Relaxed structures from a DFT study of Re on Si's site at the perfect screw dislocation in Si (Fd-3m)

They can include metastable forms and reference structures, such as a clean host or a free molecule. Learned potentials proposed many of the starting structures, and made any amorphous part.

The defect in the dipole's cell (ReSi575, charge -1), relaxed in r2SCAN:
576
Lattice="20.3435 -18.8596 1.9249 19.8426 18.8596 -1.9245 0 0 15.3992" pbc="T T T"
Si 28.892 9.8 -0.952
Si 13.261 9.027 -0.727
Si 26.661 9.047 -0.731
Si 13.27 6.656 -0.65
Si 15.492 9.797 -0.553
Si 24.408 12.997 -0.566
Si 17.761 5.881 -0.464
Si 24.446 5.908 -0.534
Si 19.982 6.681 -0.452
Si 19.969 9.038 -0.487
Si 22.193 9.838 -0.529
Si 15.484 12.156 -0.522
Si 22.183 12.197 -0.474
Si 17.709 12.941 -0.431
Si 17.792 3.526 -0.33
Si 17.675 15.295 -0.298
Si 19.895 16.101 -0.276
Si 39.073 0.387 0.032
Si 19.858 18.454 -0.024
Si 5.598 0.438 0.082
Si 13.498 -2.813 0.349
Si 28.849 0.447 0.301
Si 5.49 2.784 0.355
Si 34.538 3.466 0.411
Si 32.322 2.635 0.539
Si 11.314 -3.706 0.639
Si 7.721 3.512 0.6
Si 11.303 -6.027 0.716
Si 7.713 5.888 0.69
Si 29.147 -6.625 0.783
Si 30.022 6.654 0.854
Si 9.926 9.027 0.948
Si 30.023 9.014 0.926
Si 9.052 -6.698 1.046
Si 9.926 6.662 1.034
Si 31.393 -5.945 1.222
Si 27.773 3.639 1.235
Si 27.776 5.965 1.168
Si 12.172 9.734 1.207
Si 25.549 9.83 1.244
Si 12.203 2.685 1.338
Si 14.402 5.864 1.326
Si 25.542 12.198 1.308
Si 6.756 -2.671 1.383
Si 16.628 6.655 1.434
Si 23.329 6.696 1.401
Si 16.615 9.014 1.39
Si 23.317 9.054 1.377
Si 18.84 9.808 1.438
Si 14.396 12.903 1.425
Si 4.537 -3.497 1.511
Si 25.583 2.764 1.509
Si 14.422 3.502 1.475
Si 21.106 5.899 1.479
Si 18.828 12.164 1.488
Si 21.049 12.963 1.477
Si 10.284 -0.552 1.598
Si 18.917 2.738 1.627
Si 21.133 3.541 1.602
Si 21.014 15.317 1.623
Si 33.754 -2.788 1.661
Si 31.605 -3.644 1.819
Si 25.529 0.401 1.794
Si 16.78 -0.425 1.942
Si 23.356 -0.394 1.881
Si 33.523 -0.448 1.88
Si 2.204 0.411 1.919
Si 12.403 0.358 1.872
Si 18.99 0.386 1.884
Si 6.675 -0.344 2.03
Si 35.737 0.365 1.957
Si 19.167 -16.12 2.191
Si 21.377 -15.305 2.206
Si 21.325 -3.541 2.151
Si 16.823 -2.781 2.165
Si 23.564 -2.738 2.15
Si 21.357 -12.949 2.33
Si 19.091 -6.699 2.321
Si 21.311 -5.894 2.319
Si 14.613 -3.59 2.278
Si 35.673 2.707 2.288
Si 4.366 3.572 2.283
Si 16.889 -12.221 2.377
Si 23.574 -12.145 2.399
Si 16.879 -9.863 2.421
Si 23.574 -9.786 2.423
Si 19.101 -9.056 2.371
Si 14.627 -5.946 2.412
Si 14.667 -13.03 2.474
Si 25.802 -6.62 2.476
Si 28.084 -3.493 2.479
Si 10.149 -2.778 2.507
Si 12.413 -9.098 2.625
Si 25.794 -8.976 2.555
Si 12.413 -6.748 2.628
Si 8.814 2.866 2.647
Si 31.163 3.466 2.575
Si 28.043 -5.858 2.666
Si 31.158 5.833 2.706
Si 28.818 0.53 2.819
Si 8.71 0.56 2.928
Si 28.893 9.815 2.905
Si 7.931 -5.877 3.039
Si 11.058 5.854 3.032
Si 32.529 -6.789 3.14
Si 28.916 2.837 3.091
Si 26.666 9.048 3.147
Si 7.941 -3.506 3.157
Si 11.061 3.486 3.174
Si 13.289 6.62 3.23
Si 26.673 6.686 3.156
Si 13.289 8.971 3.176
Si 24.445 5.914 3.321
Si 15.507 9.776 3.315
Si 22.189 9.83 3.319
Si 24.404 12.984 3.276
Si 30.2 -2.775 3.418
Si 24.468 3.557 3.433
Si 17.752 5.876 3.385
Si 19.976 6.676 3.395
Si 19.963 9.034 3.363
Si 15.5 12.131 3.365
Si 22.178 12.189 3.377
Si 17.719 12.934 3.434
Si 3.385 -2.729 3.496
Si 15.557 2.717 3.467
Si 22.253 2.757 3.544
Si 17.78 3.518 3.515
Si 34.801 -3.606 3.569
Si 36.984 -2.786 3.621
Si 17.714 15.288 3.61
Si 19.916 16.101 3.604
Si 26.768 -0.35 3.687
Si 3.243 -0.386 3.834
Si 20.106 -0.404 3.833
Si 36.899 -0.432 3.83
Si 15.602 0.368 3.816
Si 22.301 0.405 3.796
Si 13.378 -0.456 3.921
Si 5.407 0.431 3.904
Si 32.515 0.351 3.908
Si 39.099 0.384 3.862
Si 19.839 18.453 3.859
Si 20.174 -2.759 4.043
Si 22.5 -16.098 4.105
Si 17.956 -3.569 4.091
Si 18.045 -15.343 4.152
Si 17.97 -5.925 4.238
Si 24.637 -3.494 4.174
Si 13.483 -2.803 4.197
Si 30.389 -0.535 4.199
Si 5.475 2.791 4.209
Si 18.016 -12.987 4.281
Si 24.691 -12.933 4.327
Si 20.234 -12.18 4.265
Si 20.224 -9.823 4.298
Si 22.446 -9.019 4.332
Si 15.753 -6.729 4.323
Si 22.438 -6.66 4.27
Si 26.859 -2.682 4.253
Si 34.528 3.483 4.271
Si 13.544 -12.249 4.443
Si 15.757 -9.087 4.361
Si 24.66 -5.854 4.353
Si 32.306 2.675 4.415
Si 26.913 -12.15 4.494
Si 13.54 -9.895 4.503
Si 26.911 -9.796 4.498
Si 11.253 -3.531 4.453
Si 7.659 3.683 4.488
Si 11.262 -5.907 4.553
Si 7.67 6.002 4.558
Si 29.141 -9.048 4.747
Si 29.145 -6.693 4.663
Si 30.024 6.637 4.697
Si 9.925 9.025 4.81
Si 30.021 9.002 4.769
Si 9.048 -6.679 4.905
Si 9.921 6.668 4.885
Si 31.397 -6.047 5.03
Si 27.812 5.857 5.041
Si 27.826 3.48 5.14
Si 12.162 9.75 5.068
Si 25.536 9.848 5.096
Si 31.408 -3.733 5.197
Si 6.764 -2.704 5.205
Si 12.215 2.652 5.221
Si 14.402 5.851 5.212
Si 23.313 9.054 5.228
Si 25.53 12.206 5.164
Si 21.099 5.901 5.328
Si 16.631 6.644 5.296
Si 23.321 6.696 5.252
Si 16.619 9.003 5.26
Si 18.845 9.804 5.297
Si 14.372 12.911 5.282
Si 21.055 12.965 5.333
Si 4.541 -3.515 5.353
Si 33.596 -2.822 5.446
Si 25.584 2.778 5.366
Si 14.431 3.483 5.35
Si 21.124 3.545 5.448
Si 18.831 12.162 5.354
Si 8.691 0.532 5.451
Si 18.908 2.738 5.472
Si 21.032 15.321 5.493
Si 25.688 0.437 5.631
Si 33.67 -0.462 5.743
Si 6.574 -0.377 5.736
Si 16.776 -0.429 5.741
Si 23.459 -0.376 5.731
Si 18.969 0.384 5.707
Si 2.201 0.408 5.821
Si 35.836 0.354 5.806
Si 12.301 0.325 5.87
Si 19.176 -16.126 6.039
Si 21.262 -3.536 6.01
Si 16.823 -2.783 5.995
Si 23.468 -2.723 6.029
Si 21.385 -15.317 6.054
Si 14.613 -3.596 6.117
Si 35.681 2.695 6.127
Si 4.361 3.57 6.14
Si 21.358 -12.961 6.179
Si 16.887 -12.216 6.229
Si 23.576 -12.158 6.25
Si 19.097 -9.055 6.223
Si 19.086 -6.698 6.173
Si 21.304 -5.892 6.169
Si 14.666 -13.02 6.334
Si 16.877 -9.859 6.272
Si 23.564 -9.802 6.273
Si 25.775 -6.658 6.32
Si 14.627 -5.952 6.251
Si 27.987 -3.515 6.31
Si 12.407 -9.097 6.446
Si 25.79 -9.02 6.399
Si 12.405 -6.739 6.429
Si 8.824 2.758 6.357
Si 27.999 -5.877 6.505
Si 10.159 -2.886 6.502
Si 31.128 3.462 6.457
Si 31.137 5.834 6.566
Si 30.376 -0.603 6.696
Si 28.891 9.802 6.749
Si 10.268 -0.58 6.777
Si 7.915 -5.872 6.898
Si 11.043 5.854 6.88
Si 32.51 -6.771 7
Si 7.912 -3.505 7.037
Si 30.211 -2.905 6.966
Si 11.032 3.485 6.998
Si 26.668 6.688 6.975
Si 26.663 9.044 6.977
Si 28.925 2.711 7.092
Si 13.268 6.652 7.093
Si 13.254 9.024 7.059
Si 24.411 12.995 7.137
Si 17.764 5.878 7.243
Si 24.443 5.913 7.168
Si 19.972 9.035 7.22
Si 15.49 9.788 7.168
Si 22.196 9.834 7.173
Si 15.471 12.145 7.226
Si 22.185 12.194 7.232
Si 3.409 -2.73 7.349
Si 15.582 2.711 7.331
Si 24.458 3.56 7.289
Si 19.986 6.678 7.251
Si 17.696 12.938 7.288
Si 34.675 -3.593 7.388
Si 22.242 2.762 7.39
Si 17.796 3.523 7.373
Si 19.877 16.098 7.447
Si 36.895 -2.792 7.465
Si 17.648 15.292 7.457
Si 32.402 0.304 7.614
Si 22.285 0.409 7.61
Si 13.571 -0.452 7.74
Si 3.376 -0.383 7.694
Si 20.076 -0.404 7.663
Si 26.658 -0.367 7.674
Si 36.868 -0.441 7.724
Si 15.736 0.366 7.661
Si 39.059 0.378 7.734
Si 19.851 18.452 7.679
Si 5.6 0.438 7.785
Si 17.926 -3.566 7.945
Si 20.132 -2.757 7.904
Si 22.494 -16.097 7.968
Si 18.046 -15.345 7.996
Si 24.56 -3.523 8.001
Si 13.505 -2.813 8.047
Si 28.798 0.479 8.019
Si 18.015 -12.991 8.128
Si 20.232 -12.186 8.111
Si 20.218 -9.831 8.146
Si 22.42 -6.675 8.119
Si 17.958 -5.924 8.088
Si 26.752 -2.708 8.075
Si 5.491 2.785 8.058
Si 34.53 3.461 8.107
Si 24.69 -12.934 8.188
Si 15.749 -9.088 8.212
Si 22.436 -9.029 8.181
Si 15.741 -6.73 8.174
Si 24.636 -5.876 8.198
Si 32.315 2.633 8.233
Si 13.526 -12.241 8.297
Si 11.319 -3.706 8.338
Si 7.721 3.516 8.303
Si 26.904 -12.132 8.393
Si 13.522 -9.875 8.351
Si 26.902 -9.784 8.377
Si 11.304 -6.027 8.416
Si 7.714 5.892 8.394
Si 29.121 -6.673 8.508
Si 29.134 -9.034 8.601
Si 30.019 6.653 8.556
Si 30.021 9.014 8.626
Si 9.053 -6.697 8.746
Si 9.927 6.669 8.738
Si 9.922 9.034 8.659
Si 31.355 -5.97 8.862
Si 31.312 -3.624 8.935
Si 27.781 5.948 8.89
Si 25.551 9.83 8.948
Si 12.116 9.88 8.938
Si 12.206 2.683 9.043
Si 27.782 3.614 8.98
Si 25.546 12.198 9.01
Si 6.762 -2.671 9.086
Si 14.404 5.864 9.05
Si 16.63 6.655 9.142
Si 23.33 6.696 9.107
Si 16.616 9.014 9.104
Si 23.321 9.053 9.08
Si 18.841 9.808 9.143
Si 14.322 12.948 9.129
Si 4.545 -3.498 9.217
Si 25.572 2.779 9.22
Si 14.424 3.5 9.189
Si 21.108 5.897 9.183
Si 18.825 12.165 9.198
Si 21.047 12.963 9.18
Si 33.517 -2.825 9.319
Si 10.287 -0.551 9.3
Si 18.92 2.734 9.331
Si 21.135 3.54 9.308
Si 21.015 15.318 9.329
Si 25.503 0.426 9.521
Si 33.451 -0.474 9.575
Si 16.782 -0.43 9.644
Si 23.333 -0.387 9.588
Si 2.199 0.411 9.618
Si 12.406 0.357 9.575
Si 18.991 0.383 9.589
Si 6.678 -0.342 9.731
Si 35.684 0.342 9.65
Si 19.16 -16.129 9.894
Si 21.37 -15.313 9.907
Si 21.241 -3.547 9.86
Si 16.829 -2.785 9.869
Si 23.437 -2.736 9.878
Si 21.348 -12.958 10.031
Si 19.078 -6.707 10.021
Si 21.293 -5.901 10.021
Si 14.617 -3.591 9.98
Si 35.654 2.691 9.986
Si 4.366 3.577 9.983
Si 16.881 -12.228 10.077
Si 23.565 -12.155 10.1
Si 16.872 -9.869 10.121
Si 23.557 -9.798 10.124
Si 19.092 -9.064 10.071
Si 14.628 -5.948 10.112
Si 27.819 -3.498 10.073
Si 14.66 -13.035 10.173
Si 25.76 -6.641 10.175
Si 10.155 -2.777 10.208
Si 12.412 -9.1 10.325
Si 25.774 -8.992 10.255
Si 12.415 -6.75 10.328
Si 8.817 2.872 10.348
Si 31.161 3.452 10.271
Si 27.985 -5.868 10.362
Si 31.151 5.821 10.404
Si 28.887 0.364 10.57
Si 8.713 0.565 10.628
Si 28.895 9.814 10.607
Si 7.934 -5.877 10.739
Si 11.059 5.865 10.732
Si 30.02 -3.153 10.779
Si 28.949 2.72 10.802
Si 32.396 -6.585 10.929
Si 7.948 -3.505 10.858
Si 11.063 3.495 10.874
Si 13.275 6.671 10.928
Si 26.676 6.685 10.865
Si 13.255 9.044 10.869
Si 26.669 9.048 10.851
Si 24.447 5.916 11.028
Si 15.49 9.807 11.008
Si 22.192 9.831 11.019
Si 24.406 12.988 10.973
Si 24.469 3.562 11.148
Si 17.756 5.873 11.087
Si 19.979 6.675 11.097
Si 19.968 9.032 11.063
Si 15.465 12.166 11.051
Si 22.182 12.189 11.075
Si 17.694 12.948 11.127
Si 3.386 -2.726 11.197
Si 15.564 2.705 11.168
Si 17.783 3.515 11.218
Si 34.569 -3.568 11.298
Si 36.826 -2.789 11.324
Si 22.255 2.758 11.253
Si 17.662 15.305 11.276
Si 19.883 16.105 11.286
Si 26.759 -0.389 11.375
Si 3.245 -0.382 11.532
Si 20.107 -0.406 11.542
Si 36.87 -0.434 11.523
Si 15.606 0.36 11.519
Si 22.302 0.406 11.512
Si 19.833 18.457 11.548
Si 13.381 -0.459 11.623
Si 5.409 0.436 11.602
Si 32.516 0.372 11.633
Si 39.079 0.378 11.554
Si 22.5 -16.097 11.806
Si 17.95 -3.571 11.81
Si 24.56 -3.514 11.848
Si 20.162 -2.759 11.778
Si 18.029 -15.356 11.851
Si 17.969 -5.927 11.943
Si 13.488 -2.805 11.9
Si 26.745 -2.713 11.937
Si 5.479 2.798 11.908
Si 18.006 -12.998 11.981
Si 24.695 -12.927 12.028
Si 20.225 -12.189 11.965
Si 20.215 -9.832 11.999
Si 22.434 -9.028 12.034
Si 15.752 -6.732 12.025
Si 22.421 -6.672 11.971
Si 30.52 -0.763 11.979
Si 34.531 3.491 11.971
Si 13.538 -12.257 12.144
Si 15.754 -9.09 12.062
Si 24.636 -5.866 12.057
Si 32.315 2.684 12.11
Si 26.916 -12.133 12.193
Si 13.537 -9.901 12.203
Si 26.919 -9.775 12.198
Si 11.257 -3.531 12.155
Si 7.663 3.697 12.186
Si 29.174 -6.635 12.35
Si 11.264 -5.908 12.254
Si 7.678 6.019 12.254
Si 29.144 -8.995 12.436
Si 30.027 6.63 12.397
Si 30.022 8.996 12.47
Si 9.932 9.066 12.489
Si 9.05 -6.679 12.605
Si 9.927 6.701 12.578
Si 31.24 -5.465 12.718
Si 27.822 5.833 12.735
Si 12.128 9.91 12.729
Si 27.85 3.444 12.829
Si 25.535 9.855 12.793
Si 6.769 -2.701 12.902
Si 12.214 2.654 12.918
Si 14.403 5.85 12.884
Si 16.616 9.012 12.94
Si 23.314 9.056 12.929
Si 25.53 12.212 12.861
Si 4.547 -3.512 13.048
Re 30.669 -2.979 13.027
Si 14.431 3.483 13.037
Si 21.1 5.901 13.029
Si 16.628 6.651 12.987
Si 23.321 6.698 12.956
Si 18.843 9.808 12.987
Si 18.831 12.167 13.033
Si 14.343 12.973 12.963
Si 21.055 12.968 13.024
Si 8.692 0.536 13.149
Si 25.603 2.761 13.067
Si 33.22 -2.781 13.15
Si 18.91 2.736 13.175
Si 21.125 3.545 13.152
Si 21.029 15.325 13.166
Si 25.717 0.418 13.329
Si 33.713 -0.46 13.433
Si 6.575 -0.374 13.434
Si 16.78 -0.434 13.445
Si 23.484 -0.387 13.434
Si 18.971 0.383 13.414
Si 2.198 0.411 13.515
Si 35.851 0.378 13.506
Si 12.3 0.326 13.568
Si 19.168 -16.129 13.737
Si 21.297 -3.531 13.738
Si 28.256 -3.475 13.705
Si 16.823 -2.786 13.71
Si 21.38 -15.318 13.752
Si 14.613 -3.597 13.825
Si 23.521 -2.732 13.764
Si 35.69 2.712 13.826
Si 4.364 3.577 13.838
Si 21.358 -12.961 13.878
Si 16.889 -12.211 13.93
Si 23.576 -12.154 13.949
Si 19.1 -9.05 13.925
Si 19.092 -6.694 13.878
Si 21.312 -5.888 13.878
Si 14.671 -13.016 14.034
Si 16.881 -9.855 13.973
Si 23.571 -9.798 13.971
Si 25.796 -6.645 14.015
Si 14.628 -5.953 13.954
Si 12.407 -9.1 14.147
Si 25.794 -9.005 14.095
Si 12.406 -6.741 14.13
Si 8.825 2.763 14.052
Si 28 -5.817 14.161
Si 10.158 -2.885 14.2
Si 31.147 3.463 14.151
Si 31.147 5.833 14.267
Si 30.49 -0.7 14.461
Si 10.266 -0.578 14.475
Si 32.434 -6.548 14.597
Si 7.915 -5.872 14.597
Si 11.043 5.865 14.566
Si 7.912 -3.504 14.736
Si 11.032 3.493 14.692
Si 26.666 6.693 14.656
Si 28.959 2.686 14.783
Si 34.615 -3.528 14.97
Si 3.407 -2.728 15.035
Si 15.58 2.711 15.022
Si 24.466 3.551 14.983
Si 36.859 -2.773 15.133
Si 22.248 2.757 15.089
Si 30.858 -2.958 15.235
Si 32.479 0.315 15.314
Si 22.3 0.402 15.306
Si 13.569 -0.452 15.439
Si 3.374 -0.382 15.388
Si 20.088 -0.405 15.365
Si 26.714 -0.404 15.359
Si 36.887 -0.426 15.415
Si 15.733 0.367 15.357
Si 20.157 -2.757 15.62
Si 22.495 -16.093 15.665
Si 18.052 -15.331 15.695
Si 17.942 -3.564 15.656
Si 24.785 -3.507 15.688
Si 27.087 -2.737 15.664
Si 18.025 -12.979 15.827
Si 20.241 -12.175 15.81
Si 20.232 -9.819 15.846
Si 22.45 -6.656 15.822
Si 17.963 -5.921 15.792
Si 24.698 -12.925 15.885
Si 15.752 -9.085 15.913
Si 22.454 -9.013 15.88
Si 15.744 -6.727 15.876
Si 24.678 -5.859 15.897
Si 13.532 -12.237 15.998
Si 26.913 -12.116 16.09
Si 13.526 -9.873 16.052
Si 26.919 -9.762 16.072
Si 29.153 -8.998 16.287
